Calculated properties

With r2SCAN, we obtain for CoNi$_{6}$Ge (Fm-3m, no. 225) a mass density of 9.25 g/cc, an energy relative to the most stable decomposition products of 32 meV per atom, an atomisation energy per atom of 4.66 eV per atom and an electronic density of states at the Fermi level N(E$_{F}$) of 0.77 per eV per atom.
With r2SCAN, we obtain for Ti$_{6}$CuHgC$_{3}$Bi (R3m, no. 160) a mass density of 7.61 g/cc, an energy relative to the most stable decomposition products of 102 meV per atom, an atomisation energy per atom of 5.36 eV per atom and an electronic density of states at the Fermi level N(E$_{F}$) of 0.55 per eV per atom.
With r2SCAN, we obtain for Ti$_{3}$SiB$_{5}$ (Cmcm, no. 63) a mass density of 4.45 g/cc, an energy relative to the most stable decomposition products of 60 meV per atom, an atomisation energy per atom of 6.48 eV per atom and an electronic density of states at the Fermi level N(E$_{F}$) of 0.22 per eV per atom.
As measured, Cu3As (hexagonal) has a density of 8 g/cm³. Calculations on Cu$_{3}$As (I4/mmm, no. 139) with r2SCAN yield a mass density of 8.60 g/cc, an energy relative to the most stable decomposition products of 83 meV per atom, an atomisation energy per atom of 3.56 eV per atom and an electronic density of states at the Fermi level N(E$_{F}$) of 0.38 per eV per atom.
With r2SCAN, we obtain for Mn$_{4}$Rh$_{3}$Pd$_{2}$Hg$_{3}$ (Pmmm, no. 47) a mass density of 11.25 g/cc, an energy relative to the most stable decomposition products of 27 meV per atom, an atomisation energy per atom of 3.56 eV per atom and an electronic density of states at the Fermi level N(E$_{F}$) of 0.43 per eV per atom.
With r²SCAN+U, we obtain for Cr$_{3}$Sb$_{5}$O$_{16}$ (C2/c, no. 15) a mass density of 6.24 g/cc and an energy relative to the most stable decomposition products of 7 meV per atom.
Calculations on Sr12RuGe3H6O4 (Im-3) with r2SCAN yield a mass density of 4.62 g/cc, an energy relative to the most stable decomposition products of 35 meV per atom and an atomisation energy per atom of 3.85 eV per atom.
With r2SCAN, we obtain for ScAlF$_{6}$ (R-3, no. 148) a mass density of 2.97 g/cc, an energy relative to the most stable decomposition products of -5 meV per atom and an atomisation energy per atom of 5.68 eV per atom.
With r²SCAN+U, we obtain for Cs$_{3}$Mo$_{2}$O$_{8}$ (C2/c, no. 15) a mass density of 4.14 g/cc and an energy relative to the most stable decomposition products of 78 meV per atom.
With r2SCAN, we obtain for FeGa (R-3m, no. 166) a mass density of 7.85 g/cc, an energy relative to the most stable decomposition products of 11 meV per atom, an atomisation energy per atom of 3.86 eV per atom and an electronic density of states at the Fermi level N(E$_{F}$) of 0.48 per eV per atom.
Calculations on Zr$_{6}$Cu$_{3}$P$_{8}$ (Pm, no. 6) with r2SCAN yield a mass density of 5.49 g/cc, an energy relative to the most stable decomposition products of 39 meV per atom, an atomisation energy per atom of 5.42 eV per atom and an electronic density of states at the Fermi level N(E$_{F}$) of 0.30 per eV per atom.
Calculations on CsRbSn$_{2}$I$_{4}$Br$_{2}$ (Pmc2$_{1}$, no. 26) with r²SCAN+rVV10 yield a mass density of 4.45 g/cc, an energy relative to the most stable decomposition products of 19 meV per atom and an atomisation energy per atom of 2.86 eV per atom.
Calculations on Ba2MgO3 (C2/c) with r²SCAN+rVV10 yield a mass density of 5.50 g/cc, an energy relative to the most stable decomposition products of 34 meV per atom and an atomisation energy per atom of 5.32 eV per atom.
With r²SCAN+rVV10, we obtain for CsLu$_{2}$CuTeSe$_{3}$ (P3m1, no. 156) a mass density of 6.79 g/cc, an energy relative to the most stable decomposition products of 92 meV per atom and an atomisation energy per atom of 4.62 eV per atom.
With r²SCAN+rVV10, we obtain for Rb2AgVTe4 (Fddd) a mass density of 4.84 g/cc, an energy relative to the most stable decomposition products of 57 meV per atom and an atomisation energy per atom of 3.16 eV per atom.
As measured, In2O3 (R-3c) has a density of 7.3115 g/cm³ (α, corundum). As measured, In2O3 (cubic, Ia-3) has a cohesive energy of 4.4626 eV per atom (0 K). Calculations on corundum-type In$_{2}$O$_{3}$ with r²SCAN+rVV10 yield a mass density of 7.29 g/cc, an energy relative to the most stable decomposition products of 16 meV per atom and an atomisation energy per atom of 4.66 eV per atom.